DFT results

At the transition-state theory on rev-vdW-DF2//r2SCAN+rVV10 level, the reaction O-[C3H9Si]* + Hf(NMe2)4 → O-Hf(NMe2)3* + [C3H9Si]NMe2 (Hf(NMe2)4 = tetrakis(dimethylamido)hafnium) at a full inhibitor layer of (dimethylamino)trimethylsilane (bound by SiMe3(NMe2) + H* → SiC3H9* + C2H7N; 3.9 per nm²), less one molecule per cell, on amorphous Ta₂O₅ surface with an OH density of 4.7 nm⁻² (surface cell area 1.27 nm², p = 10 Pa) (remark: not checked against measurements; from a constrained structure, not a true saddle; one patch of a glass that a learned potential made; the slab has a lower form; with estimated vibrations) shows a log10 of the net rate per site in s⁻¹, ignoring competing reactions (150 °C) of -25.1, a log10 of the net rate per site in s⁻¹, ignoring competing reactions (250 °C) of -21.4 and a log10 of the net rate per site in s⁻¹, ignoring competing reactions (350 °C) of -18.8.
At the HSE06 on r2SCAN geometries level, an O atom (bonded to 1 In and 3 Zn; 3.38 Å from the defect) at interstitial H (charge +1; as a hydroxyl; nearest metals In at 2.6 Å, In at 2.7 Å, Zn at 3.0 Å, Zn at 3.6 Å and Zn at 3.8 Å) in amorphous InGaZnO4 of low density (4.75 g/cm³) (remark: such values missed their lab check; a learned potential made the glass) shows a quadrupole coupling C_Q of ¹⁷O of -3.41 MHz.
At the PBEsol level, rutile TiO2 with 2 Gd for Ti and 1 O vacancy in 16 formula units (lowest arrangement found, stress-free, space group P1, the ideal rutile cell's axes a ≤ b) (remark: the same calculation in PBEsol on the r2SCAN+rVV10 structure missed its lab check; the rutile cell is partly reconstructed; the rutile cell can't hold a distortion that may lower it) shows an optical permittivity along a of 6.20, an optical permittivity along b of 6.10 and an optical permittivity along c of 7.03.
At the rev-vdW-DF2 level, an ordered monolayer of the carboxylic acid C13H26O2 (R-COOH → RCOO* + ½ H2, R = dodecyl) on adsorbate-free Ta(110) surface (4.35 molecules per square nanometre, with 1 in the computational cell) (remark: this kind of calculation missed its lab check; such changes were mostly too negative; a carboxylate has bent over, and binds through its carbon too) shows a change in work function on coating of -1.65 eV.
At the r2SCAN+rVV10 level, polar orthorhombic (Pca21) HfO2 with Ba on 3.12% of the cation sites and compensating vacancies on 1.56% of the O sites ((001) film at -1% biaxial strain, one quasi-random Hf31BaO63 cell, lowest unconstrained path found for polarization reversal in 32 formula units) (remark: not checked against measurements; the path passes a structure below both polar states) shows a switching barrier of 33.7 meV per formula unit.
According to rev-vdW-DF2, the surface reaction SiHI* → SiI* + H* on the Si-terminated IrSi(011) surface (axes b < a < c) (remark: the saddle has no imaginary mode on a rigid slab) has a Si-H distance in the transition state (breaking bond) of 2.37 Å, a net Bader charge on the adsorbate in the transition state of 0.16 e and a zero-point correction to the forward barrier of -0.04 eV.
At the transition-state theory on RPBE//r2SCAN+rVV10 level, the reaction Be (adatom) + In (top layer) → Be (top layer) + In (adatom) (an adatom's exchange into the top layer) on clean (110) surface of InAs (in-plane supercell area 1.57 nm²) (remark: not checked against measurements) shows a log10 of the rate constant of crossing the barrier in s⁻¹ (400 °C) of 11.4, a log10 of the rate constant of crossing the barrier in s⁻¹ (550 °C) of 11.7 and a log10 of the rate constant of crossing the barrier in s⁻¹ (700 °C) of 11.8.
At the rev-vdW-DF2//r2SCAN+rVV10 level, the etch step (*Ge)2GeCl2 → the surface without it + GeCl2(g) (GeCl2 leaving; once the site has reacted with 1 Cl2) on Ge(100)-(2×1):Cl with one Cl on each dimer atom (1.28 nm² slab cell) (remark: not checked against measurements; includes the strain of a crowded layer) shows a reaction energy (to the adsorbed products, before desorption) of 0.05 eV.
According to HSE06-D3(BJ)//r2SCAN+rVV10, the reaction Hf(tfac)4* + 4 H* (on O) → Hf vacancy holding 4 H + Hf(tfac)4(g) (tfac = trifluoroacetylacetonate) at a top Hf atom (originally bonded to 5 O) on clean amorphous HfO₂ surface (1.19 nm² slab cell) (remark: not checked against measurements; a state may be metastable; crowded by its periodic images; one patch of a glass that a learned potential made) has a desorption energy of the etch product of 2.51 eV.
According to ωB97M-V//r2SCAN+rVV10, the etch step (*Si)SiCl3 → *SiCl + SiCl2(g) (SiCl2 leaving; once the site has reacted with 2 HCl) on Si(100)-(2×1):H with one H on each dimer atom (1.18 nm² slab cell) (remark: r2SCAN+rVV10 missed its lab check on barriers) has an activation barrier of 1.62 eV, a reverse barrier (from the adsorbed products) of 0.26 eV and an overall barrier (largest rise from any state to a later one, desorption included) of 1.76 eV.
At the r2SCAN with spin–orbit coupling + Boltzmann transport with a constant mean free path level, TiRuGe in Ima2, no. 46 (r²SCAN geometry, c < a < b setting) (remark: the same calculation in r2SCAN missed its lab check; so anisotropic that a polycrystal's value can lie far from the mean) shows an apparent carrier density from the size of the mean Hall coefficient at 295 K of 3.70 ×10²² cm⁻³ and a Hall mobility at 295 K per nm of mean free path of 0.396 cm²/(V s).
At the r2SCAN+rVV10 level, an N atom (in C10H26HfN3; bonded to 2 C and Hf; one of 2 alike) of the adsorbed product of the step O-Hf(NEt2)3* → O-Hf(NHEt)(NEt2)2* + CH2=CH2 (earlier: Hf(NEt2)4 binds at O-H and loses NEt2 as HNEt2) on silanol-terminated SiO₂ (α-cristobalite, (101) face) with 4.9 single ≡Si–OH sites per nm² (coverage = 0.61/nm2) (remark: the product may have lower forms) shows a shortest bond length N-C of 1.45 Å, a longest bond length N-C of 1.46 Å, a bond length N-Hf of 2.02 Å and a height above the adsorbate-free surface's top heavy atom of 2.6 Å.
According to r2SCAN on r2SCAN+rVV10 geometries, a freestanding (112̄0)-oriented α-Al₂O₃ (corundum structure, R3̄c) film 8 cation layers thick (clean slab, indexed to a 4.8 × 4.8 × 13.0 Å bulk cell) (remark: not checked against measurements) has a surface energy (mean of both faces) of 2.29 J/m2, an energy relative to the bulk α (corundum, R-3c) phase of 317.4 meV per cation and a magnitude of the difference between its faces' vacuum levels of 0.00 eV.
At the RPBE level, diffusion of Zn through the fcc Al lattice (remark: the same calculation in r2SCAN missed its lab check) shows an activation energy including any defect formation of 1.17 eV.
At the rev-vdW-DF2 level, the reaction CHOH* → CH* + OH* on Rh(211) (remark: this method missed its lab check) shows an activation barrier from the adsorbed reactant of 0.98 eV.
At the LAK on r2SCAN geometries level, an O atom (neighbours Ga at 1.86 Å (which has 4 O), Zn at 2.04 Å (4 O), In at 2.21 Å (5 O), In at 2.61 Å (4 O); 4.44 Å from the defect) at an O vacancy holding one H (charge 0; as H on metal; the missing O was bonded to 1 In, 1 Ga and 1 Zn; nearest metals Ga at 1.8 Å, Zn at 1.9 Å, In at 2.7 Å, Zn at 3.0 Å and Zn at 3.3 Å) in amorphous In-Ga-Zn-O (In:Ga:Zn = 2:1:2) (remark: not checked against measurements; a learned potential made the glass; it may ionize in a larger cell; this form is never the stable one in HSE06) shows an isotropic ¹⁷O hyperfine coupling of -111 MHz, a principal ¹⁷O hyperfine value (smallest in size) of -103 MHz, a principal ¹⁷O hyperfine value (middle in size) of -104 MHz and a principal ¹⁷O hyperfine value (largest in size) of -125 MHz.
According to HSE06 on r2SCAN geometries, a Zn atom (bonded to 4 O at 1.91 to 2.06 Å) (the higher in coupling of 2 such) in amorphous Ga-Zn oxide (Ga:Zn = 1:5) (defect-free, quenched sample 2) (remark: such values missed their lab check; a learned potential made the glass) has a quadrupole coupling C_Q of ⁶⁷Zn of 23.9 MHz.
According to r2SCAN ΔSCF on r2SCAN+rVV10 geometries, an O atom (in CH3O; bonded to C, and to Al of the surface) of reacted MeOH (split into CH3O (on Al) and H (on N)) on bare AlN(10-10) (coverage 1.08 per nm²) (remark: its lab check passed, but had no case like this; other products may be lower) has a core-level O 1s binding energy (from the vacuum level of the adsorbate-free surface, calibrated to one measured line) of 535.44 eV.
At the r2SCAN on r2SCAN+rVV10 geometries level, intact adsorbed MoF6 on TiN(111), with a full layer of O in the places of the next N, and H on one O in three (coverage 1.08 per nm²) (remark: an idealized termination; may be in another magnetic state; a bond of the surface opens) shows a work function with the adsorbate of 5.41 eV.
At the ωB97M-V//PBE0-D3(BJ) level, the gas-phase reaction AuMe3(PEt3) → AuMe3 + PEt3 (remark: this method missed its lab check) shows a bond dissociation enthalpy at 298 K of 185.5 kJ/mol, a Gibbs energy of reaction at 298 K and 1 bar of 129 kJ/mol, a Gibbs energy of reaction at 500 K and 1 bar of 89 kJ/mol and a Gibbs energy of reaction at 700 K and 1 bar of 51 kJ/mol.
According to r2SCAN+rVV10, P42/nmc tetragonal Hf₀.₅Zr₀.₅O₂, Ni on 6.25% of cation sites, compensating O vacancies on 3.12% of O sites (zero external stress, random alloy modelled by one Hf₁₅Zr₁₅Ni₂O₆₂ SQS) (remark: not checked against measurements; the tetragonal cell is distorted, and is tetragonal only on average) has a mean optical permittivity of 4.90.
At the PBE0-D3(BJ)/SMD//B3LYP-D4 level, Si-O bond breaking by H2O in the water-solvated Si(OH)₃-OSi(OH)₃ cluster model of SiO₂ (+4 explicit H2O, pure H2O, associative) (remark: this method missed its lab check) shows a Gibbs energy of the reactant complex relative to the separated reactants (25 °C) of -5.5 kJ/mol, a Gibbs energy of the intermediate relative to the separated reactants (adduct, 25 °C) of 73.4 kJ/mol and a Gibbs energy of the product complex relative to the separated reactants (25 °C) of 13.2 kJ/mol.
According to HSE06 on r2SCAN geometries, an O atom (bonded to 3 In; 3.26 Å from the defect) at interstitial H (charge -1; as H on metal; nearest metals In at 1.9 Å, In at 1.9 Å, In at 2.1 Å, In at 3.0 Å and In at 3.2 Å) in amorphous InZnO_x (In/Zn = 5/1) (remark: such values missed their lab check; a learned potential made the glass; usually not the lowest form at this charge) has a quadrupole coupling C_Q of ¹⁷O of 5.44 MHz.
According to ωB97M-V/SMD//B3LYP-D4, transition state 2 of the Si(OSiH₃)₂F-OSiH₃ + H₂F₃⁻ reaction in aqueous solution (Si–O scission, cluster model of SiO₂) (3 further explicit waters, etchant at 1 mol/L, associative path; at this point: Si-O breaks and 2 H transfers) has a Si-O Wiberg bond order (bond to the leaving group) of 0.20, an intrinsic atomic orbital charge on the central Si of 2.01 e and an intrinsic atomic orbital charge on the leaving O of -0.88 e.
According to PBE0-D3(BJ)//ωB97X-D3(BJ), the gas-phase oxidative addition Ir(acac)(CO)2 + CH3OH → IrH(CH3O)(acac)(CO)2 (acac: acetylacetonate) (remark: the same calculation in ωB97M-V missed its lab check on transition metals' reaction enthalpies) has a reaction enthalpy at 298 K of 40.8 kJ/mol.
At the r2SCAN+rVV10 level, the removal of one surface atom as GaF3(g) on rearranged form of bare β-Ga2O3(010), after replacing 10.2 O per nm² by 2 F each (1.37 nm² cell) (remark: not checked against measurements; a rebuilt layer, which a real surface needn't reach; an upper bound) shows a removal energy (at the easiest site found, with any ligands taken from the surface) of 2.90 eV.
At the r2SCAN level, an O vacancy in amorphous In-Ga-Zn oxide (In:Ga:Zn = 10:1:1) (177-atom sample no. 1, Fermi level at the conduction band minimum, against ½O2) (remark: a learned potential made the glass; not checked against measurements) shows a lowest formation energy plus long-range migration barrier (charge +2) of 2.59 eV.
According to PBE0-D3(BJ) on r2SCAN+rVV10 geometries, the reaction Si-O + HF → Si-F + H-O of one molecule with one Si-O bond in Zn₂SiO₄ (amorphous) (one site selected for a low-lying product, d(Si–O) = 1.65 Å, attacked Si with 4 O neighbors, leaving O with 1 Si and 2 Zn, ∠ at O = 119° and 123° from this bond) (remark: the same calculation in r2SCAN+rVV10 missed its lab check on reaction energies; a learned potential made the glass; other bonds change too; the search is unsure in glasses with a metal; the molecule splits at another bond first) has a reaction energy (from the free gas and the empty glass, negative if favourable) of -0.97 eV.
According to HSE06, La,Ge-codoped polar orthorhombic (Pca2_1) HfO₂ with La on 12.5% and Ge on 6.25% of the cation sites and compensating vacancies on 3.12% of the O sites (unstressed, one Hf₂₆La₄Ge₂O₆₂ special quasi-random structure, single-domain, long axis labelled 1, positive 3 along the polarization relative to the fluorite parent phase) (remark: not checked against measurements; the polar phase is strongly distorted; uncertain, as one strain is very soft) has a piezoelectric constant d33 of -6.7 pm/V, a piezoelectric constant d31 of -10.9 pm/V, a piezoelectric constant d32 of 6.8 pm/V, a piezoelectric constant d15 of -85.3 pm/V and a piezoelectric constant d24 of -7.8 pm/V.
At the ωB97M-V/SMD//B3LYP-D4 level, the second transition state for Si–O bond cleavage in the SiO₂ cluster model Si(OH)₂F-OSiH₃ by HF and H₃O⁺ in aqueous solution (3 further explicit waters, etchant at 1 mol/L, its parts already together, associative path; at this point: H transfer) shows a Si-O Wiberg bond order (bond to the leaving group) of 0.47, an intrinsic atomic orbital charge on the central Si of 1.98 e and an intrinsic atomic orbital charge on the leaving O of -0.93 e.
According to ωB97M-V/SMD//B3LYP-D4, the aqueous cleavage of the Al-O bond of [Al(OH)3-OSi(OH)3]⁻ (a cluster model of a silicate of Al) by acid hydrolysis with H3O⁺ (explicit solvation by 3 extra waters, 1 molar etchant, hydrolytic mechanism) (remark: this method missed its lab check; the change with temperature is unreliable; the metal has fewer neighbors than in many solids, so may react far more easily than its film; the metal may hold too few waters; ωB97M-V's barriers on metals are below measured ones; forms with a further bridge, which can be much lower, were left out) has a Gibbs energy barrier at 80 °C (largest rise from the reactants or any minimum reached first) of 43.6 kJ/mol, a log10 of the Eyring rate per bond in s⁻¹ (80 °C, 1 mol/L of etchant) of 6.4, a Gibbs energy barrier at 160 °C (largest rise from the reactants or any minimum reached first) of 53.0 kJ/mol and a log10 of the Eyring rate per bond in s⁻¹ (160 °C, 1 mol/L of etchant) of 6.6.
According to RPBE, a single Ru adatom on 1 ML pseudomorphic Pd/Cu(100) (remark: not checked against measurements; the adatom is metastable, as it's lower once it enters or rearranges the surface; the adatom is partly embedded, or the surface buckles under it; probably depends on the cell's size; the added element's arrangement is assumed) has a hopping diffusion barrier in the easiest direction of 0.645 eV and a barrier for exchange with a surface atom of 0.747 eV.